Calculations on a V_Cs^× center in CsGaSe2 in C2 (supercell of 32 atoms) with DFT (LDA) (remark: doubtful) yield a total spin magnetic moment of the cell of 0.025 μB and a maximum atom-resolved spin moment of 0.005 μB.
With r²SCAN+D3(BJ), we obtain for a V_I^× center (next to 1 Mn and 2 Pb) in PbMn2I6 in C2/m (supercell of 36 atoms) a total spin magnetic moment of the cell of 41 μB and a maximum atom-resolved spin moment of 4.650 μB.
With DFT (LDA), we obtain for a Pb_Bi center in trirutile-type MgBi2O6 (dopant: Pb, 6.25%) (remark: doubtful) a total spin magnetic moment of the cell of 0.098 μB and a maximum atom-resolved spin moment of 0.008 μB.
Calculations on a Sn_P center in CsNaCuP in P21/m (1-in-8 replacement) with r²SCAN+rVV10 yield a total spin magnetic moment of the cell of 0.996 μB and a maximum atom-resolved spin moment of 0.133 μB.
Calculations on a Pb_Li center in lithium triniobate in Cm (1-in-4 replacement) with DD-RSH-CAM (remark: doubtful) yield a total spin magnetic moment of the cell of 0.500 μB and a maximum atom-resolved spin moment of 0.076 μB.
With PBEsol+D3, we obtain for a V_Li^× center in B1 lithium fluoride (supercell of 32 atoms) a total spin magnetic moment of the cell of 0.996 μB and a maximum atom-resolved spin moment of 0.099 μB.
Calculations on a V_Ti^× center in LiTl2TiCl6 in R-3 (supercell of 40 atoms) with DFT-HSE06 yield a total spin magnetic moment of the cell of 0.000 μB and a maximum atom-resolved spin moment of 0.000 μB.
Calculations on a Te_Ge center in orthorhombic copper germanate in Pmma (1-in-6 replacement) with MS-PBEl (remark: not the ground state) yield a total spin magnetic moment of the cell of 3.909 μB and a maximum atom-resolved spin moment of 0.665 μB.
Calculations on a P_S center (site 1 of 4) in Zn7S4Se3 in R3m (dopant: P, 25%) with PBEsol+U (remark: doubtful) yield a total spin magnetic moment of the cell of 0.060 μB and a maximum atom-resolved spin moment of 0.024 μB.
Calculations on Cl substituting for Se (site 2 of 3) in V2Sn2S5Se3 in Pm (1 in 6) with HSE12s yield a total spin magnetic moment of the cell of 5.005 μB and a maximum atom-resolved spin moment of 1.671 μB.
With DFT-PBEsol, we obtain for a V_Zr^× center in Hf3ZrMn2 in P4/mmm (supercell of 24 atoms) (remark: doubtful) a total spin magnetic moment of the cell of 0.400 μB.
With DFT (LDA), we obtain for a Ca_Zr center in zirconium trisulfide in P21/m (1-in-8 replacement) a total spin magnetic moment of the cell of 1.934 μB and a maximum atom-resolved spin moment of 0.296 μB.
Calculations on a V_O^× center (site 5 of 5) in ZnMnSiO5 in P-1 (supercell of 32 atoms) with r²SCAN+rVV10 (remark: not the ground state) yield a total spin magnetic moment of the cell of 14 μB and a maximum atom-resolved spin moment of 3.358 μB.
Calculations on Br substituting for Sb in AlSb in F-43m (1 in 16) with DFT-PBEsol (remark: doubtful: the moment doesn't fit the electron count, so bands are partly filled on this k-mesh) yield a total spin magnetic moment of the cell of 1.161 μB and a maximum atom-resolved spin moment of 0.056 μB.
With HSE03, we obtain for a V_In^× center (site 1 of 2) in In2Ga2Al3Sb7 in P1 (supercell of 28 atoms) (remark: doubtful) a total spin magnetic moment of the cell of 0.500 μB and a maximum atom-resolved spin moment of 0.163 μB.
Calculations on Zn incorporated on the B sublattice in tetragonal Mg3BN3 in P4/mmm (1 in 8) with SOGGA (remark: doubtful: a missing or small moment may come from starting with too little spin, or none) yield a total spin magnetic moment of the cell of 0.004 μB and a maximum atom-resolved spin moment of 0.001 μB.
With r²SCAN+D3(BJ), we obtain for a S_Hg^× center (next to 2 Cl) in K2Hg2SO3Cl4 in P21/m (supercell of 24 atoms) a total spin magnetic moment of the cell of 2 μB and a maximum atom-resolved spin moment of 0.879 μB.
With AM05, we obtain for a H_i^× center in zincblende gallium antimonide (supercell of 32 atoms) (remark: doubtful) a total spin magnetic moment of the cell of 0.001 μB and a maximum atom-resolved spin moment of 0.000 μB.
With EV93, we obtain for Ti substituting for In in TlCu2InCl6 in R-3 (1 in 4) a total spin magnetic moment of the cell of 1.001 μB and a maximum atom-resolved spin moment of 0.962 μB.
With optB88-vdW, we obtain for a Sb_Cd center in Ag2CdSiSSe3 in Cm (1-in-4 replacement) (remark: doubtful) a total spin magnetic moment of the cell of 0.258 μB and a maximum atom-resolved spin moment of 0.065 μB.
Calculations on a V_P^× center (next to 4 Al) in GaAl3P4 in Amm2 (supercell of 32 atoms) with EV93 yield a total spin magnetic moment of the cell of 0.993 μB and a maximum atom-resolved spin moment of 0.071 μB.
Calculations on a V_Au^× center in RbKAuP in Amm2 (supercell of 32 atoms) with PBE0 yield a total spin magnetic moment of the cell of 1 μB and a maximum atom-resolved spin moment of 0.192 μB.
Calculations on a V_P^× center (next to 3 Al and 1 In) in InAlPAs in P1 (supercell of 32 atoms) with DFT (LDA) (remark: doubtful: the moment doesn't fit the electron count, so bands are partly filled on this k-mesh) yield a total spin magnetic moment of the cell of 0.825 μB and a maximum atom-resolved spin moment of 0.076 μB.
Calculations on a V_Cs^× center (13-fold site) in Cs3Na3As2 in R-3m (supercell of 32 atoms) with r²SCAN+D3(BJ) yield a total spin magnetic moment of the cell of 1 μB and a maximum atom-resolved spin moment of 0.136 μB.
With DFT-r2SCAN, we obtain for a neutral Al vacancy (next to 4 P) in Ga3Al3P4As2 in Cm (36-atom cell) (remark: doubtful: the moment doesn't fit the electron count, so bands are partly filled on this k-mesh) a total spin magnetic moment of the cell of 1.222 μB and a maximum atom-resolved spin moment of 0.371 μB.
Calculations on a P_Se center (site 2 of 5) in Sn4S3Se5 in P3m1 (1-in-15 replacement) with optB88-vdW yield a total spin magnetic moment of the cell of 1 μB and a maximum atom-resolved spin moment of 0.448 μB.
Calculations on a V_Zn^× center (site 2 of 4) in Zn7SSe6 in Imm2 (supercell of 28 atoms) with vdW-DF-cx (remark: doubtful) yield a total spin magnetic moment of the cell of 0.189 μB and a maximum atom-resolved spin moment of 0.053 μB.
With DFT-PBEsol, we obtain for a H_i^× center in NaBaGaF6 in P312 (supercell of 27 atoms) a total spin magnetic moment of the cell of 1 μB.
With DFT-r2SCAN, we obtain for a Cu_Ge center in thortveitite-type scandium pyrogermanate in C2/m (1-in-8 replacement) a total spin magnetic moment of the cell of 1 μB and a maximum atom-resolved spin moment of 0.395 μB.
Calculations on Hf substituting for Y in Y6MoO12 in R-3 (1 in 12) with mTASK yield a total spin magnetic moment of the cell of 1 μB.
With DFT-PBEsol, we obtain for a Vac_V^× center (5-fold site) in TaNbV2O10 in P1 (supercell of 28 atoms) (remark: doubtful: it relaxed to a cell whose proportions differ from the given one's by over 8%) a total spin magnetic moment of the cell of 1 μB and a maximum atom-resolved spin moment of 0.659 μB.
Calculations on a neutral Al-on-Pt antisite in TaPtAl in F-43m (24-atom cell) with DFT-r2SCAN yield a total spin magnetic moment of the cell of 3 μB and a maximum atom-resolved spin moment of 0.442 μB.